First-principles data

Hf2ZrNi4Si4 (space group Immm), +2% uniaxial strain along [001]
functional: vdW-DF3-opt2
computed bandgap energy: 0.00 eV

Cr5NiTe8 (space group P2/m), -0.5% biaxial strain in the (001) plane
functional: DFT-PBEsol
computed bandgap energy: 0.00 eV